DFT results

CeMgAg (space group P-62m, No. 189) / r2SCAN / free-carrier plasma frequency 2.97 eV / vF,rms 3.19 ×10⁵ m/s / bulk resistivity × electron mean free path 19.5 ×10⁻¹⁶ Ω m² / smallest intraband plasma frequency 2.38 eV / largest principal value of ωp 3.89 eV / resistivity scaling figure of merit ρλ for the best axis 11.3 ×10⁻¹⁶ Ω m²
Fe2Pd5Au2 (space group C2/m, No. 12) / r2SCAN / free-carrier plasma frequency 4.79 eV / vF,rms 4.87 ×10⁵ m/s / bulk resistivity × electron mean free path 14.0 ×10⁻¹⁶ Ω m² / smallest intraband plasma frequency 4.49 eV / largest principal value of ωp 5.07 eV / resistivity scaling figure of merit ρλ for the best axis 12.1 ×10⁻¹⁶ Ω m²
LiDySn (space group P63mc) / r2SCAN / free-carrier plasma frequency 1.79 eV / vF,rms 3.93 ×10⁵ m/s / bulk resistivity × electron mean free path 64.6 ×10⁻¹⁶ Ω m² / smallest intraband plasma frequency 1.61 eV / largest principal value of ωp 1.88 eV / resistivity scaling figure of merit ρλ for the best axis 61.4 ×10⁻¹⁶ Ω m²
MgCuGe (space group I4/mmm) / r2SCAN / free-carrier plasma frequency 5.61 eV / vF,rms 9.16 ×10⁵ m/s / bulk resistivity × electron mean free path 15.2 ×10⁻¹⁶ Ω m² / smallest intraband plasma frequency 4.53 eV / largest principal value of ωp 6.08 eV / resistivity scaling figure of merit ρλ for the best axis 13.4 ×10⁻¹⁶ Ω m²
BaSrAl2 (space group Amm2, No. 38) / r2SCAN / free-carrier plasma frequency 2.54 eV / vF,rms 3.03 ×10⁵ m/s / bulk resistivity × electron mean free path 24.4 ×10⁻¹⁶ Ω m² / smallest intraband plasma frequency 1.70 eV / largest principal value of ωp 3.17 eV / resistivity scaling figure of merit ρλ for the best axis 15.8 ×10⁻¹⁶ Ω m²
Zr3Cu9Al2 (space group Immm, No. 71) / r2SCAN / free-carrier plasma frequency 3.44 eV / vF,rms 3.20 ×10⁵ m/s / bulk resistivity × electron mean free path 15.0 ×10⁻¹⁶ Ω m² / smallest intraband plasma frequency 2.95 eV / largest principal value of ωp 3.98 eV / resistivity scaling figure of merit ρλ for the best axis 12.1 ×10⁻¹⁶ Ω m²
BaSr6Mg6 (space group Immm, No. 71) / r2SCAN / free-carrier plasma frequency 2.84 eV / vF,rms 3.47 ×10⁵ m/s / bulk resistivity × electron mean free path 23.2 ×10⁻¹⁶ Ω m² / smallest intraband plasma frequency 2.69 eV / largest principal value of ωp 2.97 eV / resistivity scaling figure of merit ρλ for the best axis 20.9 ×10⁻¹⁶ Ω m²
Ti4Ta2Nb5 (space group P-1, No. 2) / r2SCAN / free-carrier plasma frequency 3.99 eV / vF,rms 2.71 ×10⁵ m/s / bulk resistivity × electron mean free path 9.24 ×10⁻¹⁶ Ω m² / smallest intraband plasma frequency 3.77 eV / largest principal value of ωp 4.28 eV / resistivity scaling figure of merit ρλ for the best axis 8.17 ×10⁻¹⁶ Ω m²
Au2CuGa (space group Amm2, No. 38) / r2SCAN / free-carrier plasma frequency 7.59 eV / vF,rms 11.6 ×10⁵ m/s / bulk resistivity × electron mean free path 10.1 ×10⁻¹⁶ Ω m² / smallest intraband plasma frequency 7.53 eV / largest principal value of ωp 7.63 eV / resistivity scaling figure of merit ρλ for the best axis 9.93 ×10⁻¹⁶ Ω m²
SrRhZnSn2 (space group P4/nmm) / r2SCAN / free-carrier plasma frequency 4.53 eV / vF,rms 6.56 ×10⁵ m/s / bulk resistivity × electron mean free path 16.4 ×10⁻¹⁶ Ω m² / smallest intraband plasma frequency 3.37 eV / largest principal value of ωp 5.02 eV / resistivity scaling figure of merit ρλ for the best axis 13.5 ×10⁻¹⁶ Ω m²
Ti3Ta3Ge4 (space group Amm2, No. 38) / r2SCAN / free-carrier plasma frequency 2.89 eV / vF,rms 3.93 ×10⁵ m/s / bulk resistivity × electron mean free path 25.0 ×10⁻¹⁶ Ω m² / smallest intraband plasma frequency 2.71 eV / largest principal value of ωp 3.10 eV / resistivity scaling figure of merit ρλ for the best axis 20.6 ×10⁻¹⁶ Ω m²
Ba2CoZn4 (space group I4/mmm) / r2SCAN / free-carrier plasma frequency 1.86 eV / vF,rms 3.04 ×10⁵ m/s / bulk resistivity × electron mean free path 44.6 ×10⁻¹⁶ Ω m² / smallest intraband plasma frequency 1.69 eV / largest principal value of ωp 2.17 eV / resistivity scaling figure of merit ρλ for the best axis 36.0 ×10⁻¹⁶ Ω m²